Computed values

Crystal  Space group  Case  Functional  Remark  Result
S4SbV  P-6m2  Pb_{Sb} defect, 1 in 4  PBE+D3(BJ)  -  lattice parameter along the a axis 3.389 angstrom; cell parameter along the c axis 11.39 angstrom; ⟨dNN⟩ (dopant site, 6-fold coordination) 2.673 angstrom; change in cell volume per atom -2.047 %
perovskite H3KMg  -  Ba_{K} defect, 1 in 8  optB88-vdW  doubtful: it includes the strain energy of another functional's geometry  energy of substitution 0.2 eV